DFT results

crystal	case	method	result
gaseous HfI(NMe2)3⁺	doublet, cation of: tris(dimethylamido)iodohafnium	ωB97X-D3(BJ)	Hf–I interatomic distance 2.677 angstrom; minimum center–ligand bond length r(Hf–N) 1.982 angstrom; max. central atom-ligand distance d(Hf-N) 2.227 angstrom; smallest I–Hf–N valence angle 105 degrees; ∠(I–Hf–N)_max 117 degrees; smallest ∠(N–Hf–N) 100 degrees
gaseous HfI(NMe2)⁻	doublet, anion of: (dimethylamido)iodohafnium	ωB97X-D3(BJ)	Hf–I interatomic distance 2.787 angstrom; Hf–N interatomic distance 2.063 angstrom; θ_I-Hf-N 156 degrees
gas-phase reaction HfCl$_4$ + HI → HfCl$_3$I + HCl	-	ωB97X-D3(BJ)	length of the newly formed Hf–I bond in the first product 2.65 angstrom; Mayer bond order of the new Hf-I bond in the first product 1.21; Hirshfeld atomic charge of hafnium in product 1 0.59 e; interatomic distance R(H-Cl) of the newly created bond in the second product 1.28 angstrom; MBO of the newly formed H–Cl bond in product 2 0.99
gas-phase reaction HfI$_4$ + HCl → HfClI$_3$ + HI	-	ωB97X-D3(BJ)	Hf–I interatomic distance for the bond that reacts in the first reactant 2.64 angstrom; Hf-I Mayer BO (reacting bond, reactant 1) 1.26; Hirshfeld partial charge on the Hf atom of the first reactant 0.39 e; internuclear distance of the reacting H–Cl bond in the second reactant 1.28 angstrom; Mayer bond order of the second reactant's reacting hydrogen–chlorine bond 0.99